r2SCAN+rVV10 gives Ca2Mn4As3P (C2/m) a density of 4.45 g/cm³, an energy above competing phases of 3 meV/atom and a cohesive energy of 4.03 eV/atom.
PBEsol predicts that ordered Zr1.5Ti0.5Sb (No. 115) has an energy of formation of -0.70 eV/atom.
r2SCAN, harmonic gives SrPd3Be2 (P6/mmm) (at: L) a lowest optical phonon at Γ (negative if imaginary) by r2SCAN of 87 cm⁻¹, a highest phonon at Γ without the LO shift by r2SCAN of 510 cm⁻¹, a lowest phonon among the waves that double the cell (negative if imaginary) by r2SCAN of 38 cm⁻¹, a most imaginary phonon (negative, or 0 if there is none) by r2SCAN of 0 cm⁻¹, a top of the phonon spectrum by r2SCAN of 538 cm⁻¹ and a mean phonon frequency by r2SCAN of 211 cm⁻¹.
r2SCAN gives AuAgBa2 (No. 38) a density of 6.89 g/cm³, an energy above competing phases of 6 meV/atom, a cohesive energy of 3.12 eV/atom and a states at Fermi level of 0.73 per eV per atom.
r2SCAN gives FeAgSe2 (No. 115) a density of 5.56 g/cm³ and a cohesive energy of 3.44 eV/atom.
r2SCAN, of the electrons alone, at long wavelengths gives CaGeN2 (No. 122) a refractive index of 2.277 and a birefringence of 0.071.
r2SCAN gives HfAuGa (F-43m) a volume of 20.0 Å³/atom.
HSE06 predicts that Sn2SBr2 (P-3m1) has a computed band gap of 1.23 eV.